First-principles data

Si2GeO6 (C222), -2.4% equibiaxial strain in (001) by PW91 => calculated VBM–CBM gap 4.7 eV
Cd2ZnS2Se (I-4m2), -1% equibiaxial strain in (001) by PBE0@PBE => calculated VBM–CBM gap 2.7 eV
Be3ZnO4 (Amm2), +1.5% uniaxial strain along [010] by DFT (PBEsol) => calculated VBM–CBM gap 3.4 eV
tetragonal zirconium dioxide by PBE0@PBE => calculated VBM–CBM gap 6.8 eV [experiment: band gap 5.8 eV (tetragonal)]